Computed values

Mg₂VAs₃ [Cmc2₁] was studied in DFT-PBEsol, where its E_form equals -0.16 eV/atom.
Within DFT-r2SCAN, NiTaP₂ [P6₃/mmc] is found to have an E_form of -0.75 eV/atom.
CaScZnGa [F4̄3m] was studied in DFT-r2SCAN, where its E_form equals -0.41 eV/atom.
Within DFT-HSE06, Cd₂HgZnS₄ [R3m] (remark: doubtful: it includes the strain energy of another functional's geometry) is found to have an E_form of -0.67 eV/atom.
Within optB86b-vdW, LaScSi [P4/nmm] is found to have an E_form of -0.63 eV/atom.
SnGe2Si5 [R3m] was studied in DFT-r2SCAN, where its E_form equals 0.08 eV/atom.
Within DFT-r2SCAN, SrAuAg [P6̄m2] is found to have an E_form of -0.56 eV/atom.
Within SG4, Zr₆AuSn [Pm3̄] is found to have an E_form of -0.45 eV/atom.
Within DFT-HSE06, TaHfWMo [F4̄3m] (remark: doubtful: it includes the strain energy of another functional's geometry) is found to have an E_form of 0.04 eV/atom.
Within DFT-HSE06, ZrPtCu₂ [P4/mmm] is found to have an E_form of -0.33 eV/atom.
Within DFT-r2SCAN, Cs2BeO2 [I4/mmm] is found to have an E_form of -1.91 eV/atom.
Within DFT-r2SCAN, Na₂Cu₂ZrSe₄ [C2/m] is found to have an E_form of -1.09 eV/atom.
Within optB86b-vdW, CaIrZn [Imma] is found to have an E_form of -0.46 eV/atom.
LaNiGa [P4/nmm] was studied in DFT-PBEsol, where its E_form equals -0.47 eV/atom.
Within DFT-HSE06, ScZr₄Cu [P4/mmm] (remark: doubtful: it includes the strain energy of another functional's geometry) is found to have an E_form of -0.01 eV/atom.
Within DFT-PBEsol, Cd₂Sn₃O₈ [C2/m] is found to have an E_form of -1.52 eV/atom.
CaZn₄Si₃ [P4/mmm] was studied in DFT-HSE06 (remark: doubtful: it includes the strain energy of another functional's geometry), where its E_form equals -0.13 eV/atom.
Within RPA@r2SCAN, Ta₃W₂Ru [P4/mmm] is found to have an E_form of -0.23 eV/atom.
Within rVV10, V₂CAsP [P2/m] is found to have an E_form of -0.32 eV/atom.
Within AM05, BeCdGe₂As₄ [I4̄] (remark: doubtful: it includes the strain energy of another functional's geometry) is found to have an E_form of -0.07 eV/atom.
GaSn₃C₃N [Pm] was studied in DFT-HSE06, where its E_form equals 0.53 eV/atom.
TiNbRuAl₅ [P4/mmm] was studied in DFT-PBEsol, where its E_form equals -0.34 eV/atom.
ordered Mg₀.₂Cd₀.₈Te [R3m] was studied in vdW-DF3-opt1 (remark: doubtful: it includes the strain energy of another functional's geometry), where its E_form equals -0.46 eV/atom.
Lu₃TaN₄ [Cmmm] was studied in PET-OMAD-S (machine-learned potential), where its E_form equals -1.62 eV/atom.